DFT results

| Formula | Space group | Functional | Remark | Result |
|---|---|---|---|---|
| CdSr2Se3 | Immm | LDA | - | hole eff. mass (directional harmonic avg.) 0.506 mₑ |
| PdNiBa2O6 | P-3m1 | r²SCAN | doubtful | hole eff. mass (directional harmonic avg.) 2.209 mₑ |
| ZnPb5MgTe7 | R3m | r2SCAN+rVV10 | - | hole eff. mass (directional harmonic avg.) 0.522 mₑ |
| Rb2NaAlH6 | Fm-3m | GGA-PBEsol | - | hole eff. mass (directional harmonic avg.) 0.913 mₑ; Voigt–Reuss–Hill shear modulus 22.57 GPa; VRH-averaged elastic modulus E 53.38 GPa; C11 51.75 GPa; C12 16.17 GPa; C44 26.46 GPa |
| LaLuO3 | P-6m2 | r²SCAN | - | hole eff. mass (directional harmonic avg.) 1.811 mₑ |
| Cd3Ca2SrO6 | C2/m | r2SCAN+rVV10 | doubtful | hole eff. mass (directional harmonic avg.) 0.993 mₑ |
| BiLuRa2O6 | Fm-3m | GGA-PBEsol | doubtful | hole eff. mass (directional harmonic avg.) 1.060 mₑ |
| ordered Mg0.75Hg0.25Se0.5Te0.5 | R3m | TM | - | hole eff. mass (directional harmonic avg.) 0.248 mₑ |
| Li2KSbSe4 | I-42m | r²SCAN | - | hole eff. mass (directional harmonic avg.) 1.538 mₑ |
| ordered PbSnSe1.5Te0.5 | Cm | r²SCAN | - | hole eff. mass (directional harmonic avg.) 0.180 mₑ; maximum zone-centre vibrational frequency of the computational cell 141.5 cm^-1 |
| MgSnF6 | Fm-3m | mBEEF | doubtful | hole eff. mass (directional harmonic avg.) 2.935 mₑ |
| NbScCaBaO6 | F-43m | r²SCAN | doubtful | hole eff. mass (directional harmonic avg.) 1.329 mₑ |